First-principles data

1. non-crystalline SiO2 with 4.1 surface OH groups per square nanometer, HfCl4 adsorbed on a full inhibitor layer of tris(dimethylamino)(methyl)silane (bound by SiMe(NMe2)3 + H* → SiC5H15N2* + C2H7N; 1.4 per nm²), less one molecule per cell,, lateral cell area: 1.45 nm²: transition-state theory on rev-vdW-DF2//r²SCAN+rVV10 (remark: not checked against measurements; one patch of a glass that a learned potential made; the slab has a lower form; with estimated vibrations) Arrhenius activation energy of molecular desorption at 250 °C 1.19 eV, 150 °C rate constant for desorption as the intact molecule, as log10(k/s⁻¹) 3.9, 250 °C rate constant for desorption as the intact molecule, as log10(k/s⁻¹) 6.6, 350 °C rate constant for desorption as the intact molecule, as log10(k/s⁻¹) 8.4